DFT results

Crystal & Symmetry & System & Theory & DOS within ~0.4 eV of E_F [states/eV per atom] \\
\hline
Sr2Pt3AuSi4 & P-4m2 & neutral Au vacancy (V_Au), periodic cell with 40 atoms & r2SCAN meta-GGA & 0.418 \\